Q: What does DFT-HSE06 give for Sc replacing Hf in m-HfO2 (charge 0, spin 1/2, about C1 symmetry, nucleus: Sc with 7 O at 2.05 to 2.33 Å, part of the defect, 2.19 Å from the atom with the most spin) (remark: transition-metal guests' couplings missed their lab check; a lower, rearranged state exists)?
A: The ⁴⁵Sc principal hyperfine coupling constant (smallest in magnitude) is -11.4 MHz, the principal ⁴⁵Sc hyperfine coupling constant (second largest in magnitude) is -11.8 MHz, the scandium-45 principal hyperfine parameter of greatest magnitude is -12.5 MHz and the core contribution to the ⁴⁵Sc Fermi contact term is 1.34 MHz.